## reaction SiH2I2* → SiH2I* + I* on Ni/Si-terminated NiSi(111) precovered with 1.9 (EtCp) per nm², 1.54 nm² cell
rev-vdW-DF2 results
remark: this method missed its lab check on clean surfaces' barriers
activation energy (Ea) relative to the adsorbed reactant state: 0.04 eV
reverse barrier height, Eb,rev, from products at infinite separation on the surface: 1.33 eV
apparent activation energy relative to the gas-phase reactant: -0.95 eV

## diamond cubic Si (space group Fd-3m), Au on Si's site next to S on Si's site, charge 0, spin 1/2, about Cs symmetry, nucleus: S with 3 Si at 2.31 Å and 1 Au at 2.77 Å, part of the defect, 2.77 Å from the atom with the most spin
HSE06 results
remark: the isotropic part lacks core polarization
smallest-magnitude principal value of the ³³S hyperfine tensor: -0.11 MHz
sulfur-33 hyperfine interaction principal value of second-largest magnitude: -1.39 MHz
sulfur-33 hyperfine interaction principal value of greatest magnitude: -1.80 MHz

## gaseous AsCl2(NiPr2), name: dichloro(diisopropylamino)arsine
ωB97X-D3(BJ) results
ZPE correction: 5.433 eV

## a-InGaZnO (In:Ga:Zn = 3:1:1), In atom (bonded to 5 O at 2.02 to 2.26 Å), defect-free, quenched sample 5
r2SCAN results
remark: such values missed their lab check, which had only other elements; a learned potential made the glass
quadrupole coupling constant C_Q of ¹¹⁵In: -241 MHz
η (EFG): 0.32

## atomic O on acac-precovered Mo(110) (1.7 acac/nm²), 1.75 nm² cell, acac: acetylacetonate
optB88-vdW//rev-vdW-DF2 results
remark: the same calculation in rev-vdW-DF2 missed its lab check on clean surfaces; the search may have missed a lower arrangement of the layer
reaction energy of formation from gaseous H2O and gaseous H2: -1.97 eV

## HfZrO4 (space group #7), La atom occupying a Hf lattice site next to a Ti atom occupying a Hf lattice site (LaHf–TiHf), polar orthorhombic phase, Hf and Zr in alternate (001) planes, charge 0, spin 1/2, about C1 symmetry, nucleus: O with 1 Ti at 1.86 Å, 1 Zr at 2.24 Å and 1 La at 2.60 Å, 2.23 Å from the atom with the most spin
r2SCAN on HSE06 geometries results
remark: a lower, rearranged state exists
¹⁷O quadrupole coupling constant: -4.96 MHz
local spin population from Voronoi analysis: 0.352 electrons

## a-InZnO (In:Zn = 5:1), O atom (bonded to 3 In; 3.84 Å from the defect) at an O vacancy holding one H (charge +1; as H on metal; the missing O was bonded to 4 In; nearest metals In at 2.0 Å, In at 2.4 Å, In at 2.4 Å, In at 2.9 Å and In at 3.4 Å)
LAK on r2SCAN geometries results
remark: such values missed their lab check; a learned potential made the glass
C_Q(¹⁷O): 4.60 MHz

## a regular Al-O bond near the interface of amorphous Al2O3 on monolayer WSe2, 1.8 Å into the amorphous Al2O3 from interface 1, total charge 0, reaction: among the atoms of Al-O + H2, a step that breaks Al-O and H-H and forms Al-H, Al-O and O-H
r2SCAN+rVV10 results
remark: one path at one site in one model; a more direct path may be much lower; only H's modes are counted; not checked against measurements
ZPE correction to Ea,fwd with ordinary hydrogen (protium): 0.017 eV
forward-barrier shift from zero-point motion with deuterium: 0.012 eV
ZPVE correction to the reverse reaction barrier with H: -0.032 eV
ΔZPE of the reverse barrier with deuterium: -0.022 eV
reaction-energy shift from zero-point motion for ¹H: 0.048 eV
zero-point energy contribution to ΔE of reaction, with deuterium: 0.034 eV

## the reaction Si2H6* + F* → SiH3SiH2* + HF* on Ru/Si-terminated CsCl-type RuSi(110) precovered with 12.3 F per nm², 0.97 nm² cell
rev-vdW-DF2 results
remark: this method missed its lab check on clean surfaces' barriers; the surface itself rearranges; the layer rearranges into a lower form than its reference; an adsorbed state may be short-lived; it may split as it lands; the layer has a lower arrangement that the search missed; may include a further rebuilding of the surface; only an estimate, as no saddle converged
activation energy relative to the separately adsorbed reactants: 1.16 eV

## fluorinated α-Al2O3(0001), with 15.3 F per nm², ligand transfer F* + TiCl4 → Cl* + TiFCl3, which hands Cl to a top Al atom (originally bonded to 3 O and 3 F; already with 2 Cl in place of as many F), 1.37 nm² cell
ωB97M-V//r2SCAN+rVV10 results
remark: not checked against measurements; a state may be metastable
ΔE (separated reactants → separated products, most stable surface structure found): 1.09 eV

## thermal ALD of CuAl on Al/Cu-terminated η2-CuAl(001) (axes b < c < a) from [Cu(Me-amd)]2, then Al(N(CH3)2)3, then H2, doses: 10 Pa for 2 s then 100 Pa for 10 s then 100 Pa for 10 s, with 5 s purges, Me-amd: N,N'-dimethylacetamidinate
a mean-field microkinetic model on optB88-vdW//rev-vdW-DF2 (worse than guessing on published processes) results
remark: this model missed its lab check; growth from the precursor alone may be false; the precursor already loosens a ligand as it lands; the model has no sink for the precursor's carbon, so any that stays limits growth; the cycles deposit an excess of the co-reactant's metal, off the film's composition, with solid AlN favoured; the co-reactant alone keeps depositing its own metal; not yet steady
net Al gain per ALD cycle at a substrate temperature of 200 °C: 110 atoms/nm²
net Cu gain per ALD cycle at a substrate temperature of 200 °C: 3.5 atoms/nm²

## a-InGaZnO (In:Ga:Zn = 2:3:1), In atom (bonded to 5 O; 3.14 Å from the defect) at an O vacancy (charge 0; the missing O was bonded to 1 In and 2 Ga; nearest metals Ga at 1.6 Å, In at 1.7 Å, Ga at 2.2 Å, Zn at 2.9 Å and In at 3.1 Å)
HSE06 on r2SCAN geometries results
remark: such values missed their lab check, which had only other elements; a learned potential made the glass
quadrupole coupling constant C_Q of ¹¹⁵In: 147 MHz

## SiH2CH3 adsorbed on Si-terminated tetragonal WSi2(112) precovered with 4.8 CH3 per nm², 1.24 nm² cell
r2SCAN+rVV10//rev-vdW-DF2 results
remark: the same calculation in rev-vdW-DF2 missed its lab check on clean surfaces; the surface itself rearranges
formation energy referenced to gas-phase CH4, SiH4 and H2: 0.01 eV

## transition state of the gas-phase silylation Ni(tmeda)Cl2 + SiH2Cl2 → Ni(SiHCl2)(tmeda)Cl + HCl, triplet path; tmeda: tetramethylethylenediamine
ωB97X-V results
breaking Ni–Cl bond length: 2.73 Å
MBO of the breaking Ni–Cl bond: 0.32
breaking H–Si bond length: 2.09 Å
MBO of the breaking H–Si bond: 0.17
d(Ni–Si) of the forming bond: 2.45 Å
Mayer bond order between the bond-forming Ni and Si atoms: 0.73

## hydroxylated α-cristobalite SiO2(101) (single silanols, 4.9 OH/nm²), gain peak (mostly the antisymmetric N-C stretch of CH3 bonded to N) in the infrared difference spectrum (after less before, reacting groups only, field normal to the surface, 20 cm-1 line width) of the step O-SiMe3* + SiH(NMe2)3 → O-SiH(NMe2)2* + SiMe3(NMe2) (earlier: SiMe3(NMe2) binds at O-H and loses NMe2 as HNMe2), 1.6 nm² cell
r2SCAN+rVV10 results
remark: not checked against measurements; the product may have lower forms
per-cell gain in infrared absorption intensity, given as that of one equally tall line: 17 km/mol

## SnF4(001) surface, ligand transfer F* + Sn(acac)2 → acac* + SnF(acac), which hands acac to a top Sn atom (originally bonded to 6 F), 1.65 nm² cell
r2SCAN+rVV10 results
remark: the saddle covers only a later part of the step
oxygen-tin distance in the transition-state geometry, for the bond that forms: 2.08 Å
tin-fluorine distance in the transition-state geometry, for the bond that forms: 2.29 Å
r‡(Sn-O), shorter of two cleaved bonds: 2.73 Å
r‡(Sn-O), longer of two cleaved bonds: 3.94 Å
interatomic F-Sn distance in the activated complex (bond cleaved by the reaction): 2.06 Å
lower bound on the imaginary frequency of the first-order saddle point: 41 cm-1

## interstitial C beneath the Ni-terminated (100) surface of δ-Ni2Si, axes b < a < c, 1.9 C atoms/nm², most stable site up to 2.15 Å deep
r2SCAN+rVV10 on rescaled rev-vdW-DF2 geometries results
remark: the same calculation in rev-vdW-DF2 missed its lab check on pure metals; the clean slab may be magnetic
absorption energy E_abs (C from gaseous CH4 minus 2 H2, negative values exothermic): 3.08 eV

## subsurface interstitial F under the Si-terminated C49-TiSi2(021) surface, axes a < c < b, 1.2 F atoms/nm², most stable site up to 2.37 Å deep
rev-vdW-DF2 results
remark: the real surface would probably be partly covered by its own adatoms; a host atom moved far off its site; metastable, as a structure with a displaced host atom lies lower
signed vertical distance of F above the clean slab's top atoms: -2.25 Å
shortest F–Si distance: 1.84 Å
shortest F–Ti distance: 2.21 Å
Bader charge on F: -0.94 e

## hexagonal GaN (P63mc) with Sc substituting for 2.78% of the Ga atoms (1.2×10²¹ cm⁻³), periodic array of neutral dopants, at the undoped r2SCAN lattice, no spin-orbit coupling
HSE06 on r2SCAN geometries results
remark: not checked against measurements
number of free carriers per dopant atom in the host bands: 0.00
calculated Eg (undoped host): 3.199 eV
calculated energy gap between the highest occupied and lowest unoccupied bands of the doped cell on the k-point mesh: 3.304 eV

## β-Ga2O3, Fe atom occupying a Ga lattice site next to a Si atom occupying a Ga lattice site (FeGa–SiGa), charge +1, spin 5/2, on the Ga site with 4 O at a mean 1.84 Å and the Ga site with 6 O at a mean 2.00 Å, about Cs symmetry, nucleus: Fe with 6 O at 1.95 to 2.12 Å, part of the defect and with the most spin
HSE06 results
local spin population from Voronoi analysis: 4.315 electrons
spin-up minus spin-down s occupation in the atom's PAW sphere: 0.013 electrons
spin-up minus spin-down p occupation in the atom's PAW sphere: 0.022 electrons
integrated d spin density inside the atomic PAW sphere: 4.242 electrons

## the gas-phase reaction Hf(NMe2)3(O2CH) → Hf(NMe2)3 + O2CH
a collision-limit estimate on CCSD(T)//PBE0-D3(BJ) results
remark: not checked against measurements; a large T1 diagnostic; the program warned about an electronic state
upper bound on log10(k∞/s⁻¹) at 200 °C: -44.9
upper bound on log10(k∞/s⁻¹) at 300 °C: -33.7
upper bound on log10(k∞/s⁻¹) at 400 °C: -25.8

## RuTi (space group Pm-3m), cleavage on the (100) plane, cut between atomic planes 1.53 Å apart, with Ti outermost on one side and Ru on the other
r2SCAN+rVV10 on r2SCAN geometries results
remark: not checked against measurements; r2SCAN probably overstates the clean faces' magnetism
ideal work of separation to form two surfaces relaxed with (1×1) periodicity: 6.94 J/m^2
rigid decohesion energy (sum over both surfaces, no relaxation): 7.60 J/m^2
maximum traction under rigid separation (estimated at the r2SCAN peak-traction opening): 45.4 GPa

## InGaZnO4 (space group #10), Mg atom occupying a Zn lattice site next to a vacancy on the In sublattice (MgZn–VIn), with its cations ordered, on the In site with 6 O neighbours at a mean 2.19 Å, net spin 1 μB at charge -2 and 0 μB at charge -3
HSE06 results
remark: the same atoms are lower as another defect; the pair isn't bound at some charges; such energies were too low in their lab check
vertical optical emission energy, conduction band to defect, charge -2 before capture: 0.21 eV
vertical optical transition energy for electron ionization at q = -3: 2.43 eV
vertical emission energy for radiative hole capture at charge state -3: 0.59 eV
vertical hole photoionization energy of the defect in charge state -2: 2.81 eV

## pristine (001) facet of m-HfO2, Cl atom (bonded to 2 Hf of the surface) of reacted TaCl5 (split into Cl4Ta (on Hf and O) and Cl (on Hf)), coverage 0.95 per nm²
r2SCAN+rVV10 results
remark: the surface is metastable, as it has a lower form; other products may be lower
shortest Cl–Hf bond length to the surface: 2.56 Å
distance from Cl to the farthest surface Hf atom bonded to it: 2.80 Å
height above the topmost non-hydrogen atom of the adsorbate-free surface: 0.4 Å